Computed values

N4ThY3 (R-3m, No. 166)
functional: r2SCAN+rVV10
E_surf for the lowest-energy termination of the most easily formed face: 1.27 J/m2
work function of the most stable termination of the lowest-energy surface: 2.04 eV

Hf2N5Y3 (P63/mmc, No. 194)
functional: DFT (r2SCAN)
E_surf for the lowest-energy termination of the most easily formed face: 1.62 J/m2
work function of the most stable termination of the lowest-energy surface: 3.61 eV

CsPt2In3 (P-3m1)
functional: r2SCAN+rVV10
E_surf for the lowest-energy termination of the most easily formed face: 0.13 J/m2
work function of the most stable termination of the lowest-energy surface: 2.40 eV

AlBaLa5O2Te (P4/mmm, No. 123)
functional: r2SCAN+rVV10
E_surf for the lowest-energy termination of the most easily formed face: 0.30 J/m2

Ba4Ti6O13N (Fmm2)
functional: DFT (r2SCAN)
E_surf for the lowest-energy termination of the most easily formed face: 0.43 J/m2
work function of the most stable termination of the lowest-energy surface: 0.79 eV

Y3O2 (P63/mmc)
functional: DFT (r2SCAN)
E_surf for the lowest-energy termination of the most easily formed face: 0.69 J/m2
work function of the most stable termination of the lowest-energy surface: 2.16 eV

CsSc10Te12 (P-3, No. 147)
functional: DFT (r2SCAN)
E_surf for the lowest-energy termination of the most easily formed face: 0.22 J/m2

Al7Ge33 (P-3, No. 147), element: Al
functional: DFT (r2SCAN)
E_surf for the lowest-energy termination of the most easily formed face: 0.46 J/m2
work function of the most stable termination of the lowest-energy surface: 4.53 eV
top-view Al coverage of the most stable facet: 41 %

Fe11SiY (P4/nmm, No. 129)
functional: DFT (r2SCAN)
E_surf for the lowest-energy termination of the most easily formed face: 0.75 J/m2
work function of the most stable termination of the lowest-energy surface: 2.51 eV

B4C2LaTh (R-3m, No. 166)
functional: DFT (r2SCAN)
E_surf for the lowest-energy termination of the most easily formed face: 0.82 J/m2
work function of the most stable termination of the lowest-energy surface: 3.28 eV

BaNi2P4 (Cccm, No. 66)
functional: DFT (r2SCAN)
E_surf for the lowest-energy termination of the most easily formed face: 0.47 J/m2

Ba4BiSc2O6 (I4/mmm)
functional: DFT (r2SCAN)
E_surf for the lowest-energy termination of the most easily formed face: 0.58 J/m2
work function of the most stable termination of the lowest-energy surface: 1.71 eV

BaW24Al6B24 (P-42m)
functional: DFT (r2SCAN)
E_surf for the lowest-energy termination of the most easily formed face: 0.20 J/m2
work function of the most stable termination of the lowest-energy surface: 2.20 eV

Hf2Se (P63/mmc, No. 194)
functional: DFT (r2SCAN)
E_surf for the lowest-energy termination of the most easily formed face: 1.26 J/m2
work function of the most stable termination of the lowest-energy surface: 4.91 eV

S5SrY5Zn (P4/nmm, No. 129)
functional: DFT (r2SCAN)
E_surf for the lowest-energy termination of the most easily formed face: 0.47 J/m2
work function of the most stable termination of the lowest-energy surface: 1.45 eV

Ba2IrPtSi2 (P21, No. 4)
functional: DFT (r2SCAN)
E_surf for the lowest-energy termination of the most easily formed face: 0.33 J/m2

BaFeGe2Mn4Sb (P4/mmm, No. 123)
functional: DFT (r2SCAN)
E_surf for the lowest-energy termination of the most easily formed face: 0.59 J/m2
work function of the most stable termination of the lowest-energy surface: 1.23 eV

AlLa4N3 (I4mm, No. 107)
functional: DFT (r2SCAN)
E_surf for the lowest-energy termination of the most easily formed face: 0.77 J/m2
work function of the most stable termination of the lowest-energy surface: 2.18 eV

Ba3Pd2Te (Pmmn, No. 59)
functional: r2SCAN+rVV10
E_surf for the lowest-energy termination of the most easily formed face: 0.35 J/m2
work function of the most stable termination of the lowest-energy surface: 3.58 eV

BaS14Sc12 (P4/mmm, No. 123)
functional: DFT (r2SCAN)
E_surf for the lowest-energy termination of the most easily formed face: 0.47 J/m2
work function of the most stable termination of the lowest-energy surface: 2.35 eV

As4CsPd6Rh4Zn4 (Cmmm, No. 65)
functional: r2SCAN+rVV10
E_surf for the lowest-energy termination of the most easily formed face: 0.47 J/m2

MnP-type PdSi (Pnma), element: Pd
functional: DFT (r2SCAN)
E_surf for the lowest-energy termination of the most easily formed face: 1.18 J/m2
work function of the most stable termination of the lowest-energy surface: 4.80 eV
top-view Pd coverage of the most stable facet: 50 %

BiInS2 (P21/m, No. 11)
functional: r2SCAN+rVV10
E_surf for the lowest-energy termination of the most easily formed face: 0.38 J/m2
work function of the most stable termination of the lowest-energy surface: 4.69 eV

B2CaN2Ni2Sr (P4/nmm, No. 129)
functional: r2SCAN+rVV10
E_surf for the lowest-energy termination of the most easily formed face: 0.62 J/m2
work function of the most stable termination of the lowest-energy surface: 1.95 eV

B2CsNi2 (Pmm2, No. 25)
functional: DFT (r2SCAN)
E_surf for the lowest-energy termination of the most easily formed face: 0.10 J/m2

Ir4Mn (I4/m, No. 87)
functional: DFT (r2SCAN)
E_surf for the lowest-energy termination of the most easily formed face: 2.31 J/m2
work function of the most stable termination of the lowest-energy surface: 5.20 eV
top-view Ir coverage of the most stable facet: 78 %

Al2BaCu11 (Ibam, No. 72)
functional: DFT (r2SCAN)
E_surf for the lowest-energy termination of the most easily formed face: 0.63 J/m2
work function of the most stable termination of the lowest-energy surface: 2.09 eV

Bi4C6Cs2Ta2Zr7 (P-3, No. 147)
functional: DFT (r2SCAN)
E_surf for the lowest-energy termination of the most easily formed face: 0.06 J/m2

Ba3HNb8O13 (Cmmm, No. 65)
functional: DFT (r2SCAN)
E_surf for the lowest-energy termination of the most easily formed face: 0.61 J/m2
work function of the most stable termination of the lowest-energy surface: 1.01 eV

Sc3C2F (Cmcm)
functional: DFT-PBEsol
E_surf for the lowest-energy termination of the most easily formed face: 0.98 J/m2
work function of the most stable termination of the lowest-energy surface: 3.27 eV

B8Mo4PtTi3 (Pmmm, No. 47), element: Pt
functional: DFT (r2SCAN)
E_surf for the lowest-energy termination of the most easily formed face: 2.16 J/m2
work function of the most stable termination of the lowest-energy surface: 5.15 eV
top-view Pt coverage of the most stable facet: 82 %

B8Mn9Pt2 (I-4m2, No. 119)
functional: DFT (r2SCAN)
E_surf for the lowest-energy termination of the most easily formed face: 2.45 J/m2